Sn2Pb5Si (tin lead silicide) in R3m was studied in SCAN+rVV10 (remark: doubtful: it includes the strain energy of another functional's geometry), where its formation energy per atom equals 0.19 eV/atom. Sc2AlN3 (scandium aluminum nitride) in Immm was studied in PET-OMAD-S (machine-learned potential), where its formation energy per atom equals -1.76 eV/atom. Within DFT-PBEsol, Hf3NbC2N2 in P4/mmm is found to have a formation energy per atom of -1.36 eV/atom. V2NiSi2 in Immm was studied in DFT-PBEsol, where its formation energy per atom equals -0.57 eV/atom. MoNi intermetallic in Pmma was studied in MACE-MPA-0 (machine-learned potential), where its formation energy per atom equals -0.02 eV/atom. Within r²SCAN+D3(BJ)-ATM, CsSrH2F in P4/mmm is found to have a formation energy per atom of -1.57 eV/atom. Within DFT-PBEsol, Cd3HgZn2Se6 in P1 is found to have a formation energy per atom of -0.53 eV/atom. HgCd3S2Se2 in Pmm2 was studied in DFT-PBEsol, where its formation energy per atom equals -0.50 eV/atom.